1. Co₃Si (space group P6₃/mmc, #194), substitutional vanadium impurity at the cobalt site, substituted fraction x = 1/18: r²SCAN+rVV10 substitution energy E_sub -0.8 eV
2. TiSn3S4Te4 (space group C2), Bi substituting for Sn (next to 2 S and 4 Te), 1 in 6: r2SCAN substitution energy E_sub 0.2 eV
3. Ag₃PS₄ (space group Pmn2₁, #31), substitutional carbon impurity at the phosphorus site, substituted fraction x = 1/4: MACE-MPA-0 (machine-learned potential) substitution energy E_sub 2.7 eV
4. Mg4Co (space group I4/m), Li substituting for Mg, 1 in 20: r2SCAN substitution energy E_sub 0.3 eV
5. Ba₂Zn₃In₂ (space group C2/m, #12), substitutional gallium impurity at the zinc site (4-fold site), substituted fraction x = 1/12: HSE06 substitution energy E_sub -0.5 eV
6. HfMoCN (space group P31m, #157), substitutional tungsten impurity at the molybdenum site (3-fold site), substituted fraction x = 1/9: PET-OMAD-S (machine-learned potential) substitution energy E_sub 0.2 eV
7. Ti₃C₂Si (space group P6₃/mmc, #194), substitutional sodium impurity at the silicon site, substituted fraction x = 1/8: r²SCAN+D3(BJ) substitution energy E_sub 2.9 eV
8. stannite Cu2CdSnS4 (space group I-42m), Bi substituting for Cu, 1 in 8: HSE06 (remark: doubtful: it includes the strain energy of another functional's geometry) substitution energy E_sub 2.9 eV
9. VPtAl2 (space group P4/mmm), Au substituting for Pt, 1 in 8: r2SCAN substitution energy E_sub 1.3 eV
10. CoNiCuAl (space group F-43m), Ge substituting for Al, 1 in 8: r2SCAN substitution energy E_sub 0.3 eV
11. Ti₆Rh₇Al₁₆ (space group Fm3̄m, #225), substitutional cobalt impurity at the rhodium site (site 1 of 2), substituted fraction x = 1/7: PBEsol substitution energy E_sub 0.9 eV
12. RhCuAl₂ (space group Fm3̄m, #225), substitutional silicon impurity at the aluminum site, substituted fraction x = 1/16: HSE06 substitution energy E_sub 0.7 eV
13. SnGeSe2, Br substituting for Se (next to 2 Ge and 1 Sn) in a sheet, 1 in 16: PBEsol (remark: doubtful) substitution energy E_sub 0.4 eV
14. AgZn₂InTe₄ (space group I4̄2m, #121), substitutional copper impurity at the zinc site, substituted fraction x = 1/8: PBEsol substitution energy E_sub 0.9 eV
15. Mg₂PdZn₅ (space group I4/mmm, #139), substitutional copper impurity at the magnesium site, substituted fraction x = 1/8: r2SCAN (remark: doubtful: the k-mesh, or the interpolation on it, may be too coarse) substitution energy E_sub 0.1 eV
16. Ba5Ag3 (space group P63/mcm), La substituting for Ba (14-fold site), 1 in 20: PBEsol substitution energy E_sub 0.2 eV
17. MgH₄O₂I₂ (space group C2/m, #12), substitutional sulfur impurity at the iodine site, substituted fraction x = 1/6: PBEsol substitution energy E_sub 2.3 eV
18. kotulskite (PdTe) (space group P63/mmc), Nb substituting for Pd, 1 in 16: optB88-vdW (remark: doubtful: it includes the strain energy of another functional's geometry) substitution energy E_sub 0.5 eV
19. Ta₄Mo₂RuCo (space group R3̄m, #166), substitutional tungsten impurity at the molybdenum site, substituted fraction x = 1/8: r²SCAN+rVV10 substitution energy E_sub 0.3 eV
20. NpSi₃ (space group P4/mmm, #123), substitutional titanium impurity at the neptunium site, substituted fraction x = 1/8: SevenNet-l3i5 (machine-learned potential) substitution energy E_sub 0.2 eV
21. β-Y₂Si₂O₇, substitutional cadmium impurity at the silicon site, substituted fraction x = 1/6: r²SCAN+rVV10 substitution energy E_sub 11.1 eV
22. Nb₄N₅ (space group I4/m, #87), substitutional sulfur impurity at the nitrogen site (4-fold site), substituted fraction x = 1/20: PBEsol substitution energy E_sub 1.8 eV
23. CaNi₄Si₆ (space group I4̄2m, #121), substitutional antimony impurity at the silicon site (8-fold site), substituted fraction x = 1/18: r²SCAN+SOC (remark: doubtful: it includes the strain energy of another functional's geometry) substitution energy E_sub 0.9 eV
24. AgCu6 (space group R-3), Zn substituting for Ag, 1 in 4: PET-OMat-S (machine-learned potential) substitution energy E_sub -0.6 eV
25. CaNi₂Zn₃ (space group P6/mmm, #191), substitutional iron impurity at the nickel site, substituted fraction x = 1/12: MACE-MPA-0 (machine-learned potential) substitution energy E_sub 1.1 eV
26. Ca₂Au₃InAl₄ (space group P4̄m2, #115), substitutional cadmium impurity at the indium site, substituted fraction x = 1/4: OFR2 (remark: doubtful: it includes the strain energy of another functional's geometry) substitution energy E_sub 0.2 eV
27. W₂MoAl₃N₆ (space group P3m1, #156), substitutional ruthenium impurity at the molybdenum site, substituted fraction x = 1/4: PBEsol substitution energy E_sub 0.9 eV
28. K2HgGeI6 (space group R3), Cl substituting for I (next to 1 Ge), 1 in 24: BEEF-vdW (remark: doubtful: it includes the strain energy of another functional's geometry) substitution energy E_sub -0.7 eV
29. Ta₃Zn₂N (space group P4₁32, #213), substitutional selenium impurity at the nitrogen site, substituted fraction x = 1/4: PBEsol substitution energy E_sub 4.6 eV
30. Ag₃VTe₄ (space group Pmn2₁, #31), substitutional bromine impurity at the tellurium site (site 3 of 3), substituted fraction x = 1/16: HSE06 (remark: doubtful: it includes the strain energy of another functional's geometry) substitution energy E_sub -1.4 eV
31. Ca4Au3Sb (space group I4/mmm), Ag substituting for Au (14-fold site), 1 in 12: r²SCAN+rVV10 (remark: doubtful: it includes the strain energy of another functional's geometry) substitution energy E_sub 0.9 eV
32. ordered Cd₀.₂₅Zn₀.₇₅Se₀.₇₅Te₀.₂₅ (space group R3m, #160), substitutional silver impurity at the cadmium site, substituted fraction x = 1/4: PET-MAD-S 1.6 (machine-learned potential) substitution energy E_sub 1.4 eV